| crystal | system | method | remark | Gibbs energy barrier at 25 °C (largest rise from the reactants or any minimum reached first) [kJ/mol] | log10 of the Eyring rate per bond in s⁻¹ (25 °C, 1 mol/L of preassociated etchant) |
|---|---|---|---|---|---|
| Si-N bond breaking by 2 HF (aqueous, Si3N4 cluster model Si(NHSiH<sub>3</sub>)(NH<sub>2</sub>)<sub>2</sub>-NHSiH<sub>3</sub>) | 3 further explicit waters, etchant at 1 mol/L, its parts already together, associative path | LC-ωPBE-D3(BJ)/SMD//B3LYP-D4 | this method missed its lab check; probably overstates the barrier, as another protonated group would leave first; ωB97M-V's Si-N barriers are far below those from measured etch rates | 51.0 | 3.9 |